Task: estimate the r2SCAN+SOC result for a scandium substitutional on hafnium in YHfGe [P4/nmm] (1 in 8).
Answer: average DOS within approximately ±0.4 eV of the Fermi level 0.702 states/eV per atom

Task: estimate the DFT (PBEsol) result for LaPtRhGe2 [P4/nmm].
Answer: formation enthalpy -0.99 eV per atom

Q: What does DFT (PBEsol) give for BaSbO2Cl(100) [Cmcm] (11.6 Å film)?
A: The ionization energy is 4.87 eV.

Task: estimate the hybrid DFT (HSE06) result for neutral rhodium on the molybdenum site (site 1 of 2) in Mo2IrRh [Pmm2] (32-atom cell, from the pure elements) (remark: doubtful: it includes the strain energy of another functional's geometry).
Answer: defect formation enthalpy ΔHf -0.30 eV

Q: What does hybrid DFT (HSE06) give for Cs2NaTiF6 [Fm-3m]?
A: The largest local magnetic moment (spin contribution) is 0.789 Bohr magnetons.

Q: What does HSEsol give for Cs2Te3(100) [Immm] (8.8 Å film)?
A: The theoretical direct gap Eg,dir is 1.290 eV.

Q: What does DFT (PBEsol) give for neutral interstitial zirconium in Sc3ZrSb2 [P-4m2] (24-atom cell) (remark: doubtful: a label or description may not fit the structure that was computed)?
A: The average DOS within approximately ±0.4 eV of the Fermi level is 0.906 states/eV per atom.

Task: estimate the hybrid DFT (HSE06) result for a nitrogen substitutional on oxygen (3-fold site) in CaPt2AuO6 [C2/m] (1 in 18).
Answer: average DOS within approximately ±0.4 eV of the Fermi level 0.142 states/eV per atom

Task: estimate the DFT (r2SCAN) result for Rb2VCl4Br2(100) [I4/mmm] (10.6 Å film).
Answer: largest local magnetic moment (spin contribution) 1.011 Bohr magnetons

Q: What does DFT (PBEsol) give for a (10-10) film of Ni6Zn2Ge (about 12 Å thick (on the ordered crystal's own axes))?
A: The cell length a is 2.562 Å, the b is 6.760 Å, the average nearest-neighbor distance is 2.395 Å and the distance between the outermost atomic planes is 9.903 Å.

Q: What does PET-OMAD-S (machine-learned potential) give for TiTaNb(100) [I4mm] (8.2 Å film)?
A: The γ_surf is 2.18 J/m^2.

As measured, bulk InSb (zincblende, F-43m) has a band gap of 0.18 eV (298 K).
Q: What does DFT (PBEsol) give for super-Cmcm indium(III) antimonide(110) (4.3 Å film)?
A: The theoretical Eg is 0.00 eV.

Q: What does r2SCAN+SOC give for Ir5Pt(010) [Cmmm] (5.8 Å film)?
A: The workfunction is 5.55 eV.

Q: What does DFT (PBEsol) give for Al3AsSb2(100) [I-4m2] (10.6 Å film)?
A: The electron affinity is 4.50 eV.

Task: estimate the DFT (r2SCAN) result for Hf6PtSn [Pm-3].
Answer: cell length a 5.472 Å

Q: What does DFT (r2SCAN) give for a neutral P vacancy (site 4 of 4) in GaAl7P4As4 [P1] (32-atom cell) (remark: doubtful)?
A: The total spin moment per cell is 0.333 Bohr magnetons and the largest local magnetic moment (spin contribution) is 0.046 Bohr magnetons.

Q: What does r2SCAN+rVV10 give for a neutral missing fluorine atom (next to 1 Al and 1 Mg) in weberite (Na2MgAlF7) (44-atom cell)?
A: The total spin moment per cell is 1 Bohr magnetons and the largest local magnetic moment (spin contribution) is 0.062 Bohr magnetons.

Task: estimate the PET-MAD-S 1.6 (machine-learned potential) result for the (10-10) surface of SrMgAg2Zn2 [P-3m1] (11.7 Å film).
Answer: γ_surf 0.99 J/m^2

Task: estimate the DFT (PBEsol) result for Y2SbTe [R-3m].
Answer: cell volume per atom 28.5 Å^3/atom

Task: estimate the DFT (r2SCAN) result for Ge substituting for As (site 2 of 3) in InAl5N3As3 [Cm] (1 in 9).
Answer: cell length a 13.03 Å, b 3.646 Å, lattice parameter c 8.705 Å, average bond length at the dopant site (4 nearest neighbors) 2.425 Å and relative variation of the volume per atom -0.232 %

Task: estimate the DFT (LDA) result for Ba2PtAl [R3m].
Answer: average DOS within approximately ±0.2 eV of the Fermi level 1.063 states/eV per atom

Q: What does r2SCAN+D3(BJ)-ATM give for Al substituting for Si in Hf2ZrSiC4 [P3m1] (1 in 4)?
A: The energy of substitution is 0.34 eV.

Task: estimate the hybrid DFT (HSE06) result for Sc4PtNi2Au(11-20) [R-3m] (11.4 Å film) (remark: doubtful: it includes the strain energy of another functional's geometry).
Answer: γ_surf 1.28 J/m^2

Task: estimate the DFT (r2SCAN) result for neutral zirconium on the palladium site (site 3 of 4) in MgZr2Pd9 [P4/mmm] (24-atom cell, from the pure elements).
Answer: defect formation enthalpy ΔHf 1.83 eV